First-principles data

Al6NP3Sb2 (No. 156), pressurized to 3 GPa by r2SCAN -> density of states N(E) averaged over approximately EF ± 0.4 eV 0.086 states/eV per atom
Zn3Al2Ge3N8 (No. 35), (001) plane strained biaxially by +0.75% by PBEsol -> density of states N(E) averaged over approximately EF ± 0.4 eV 0.024 states/eV per atom, E(ε) − E(0) 0.800 meV/atom, mean in-plane stress (negative in compression) 1.690 GPa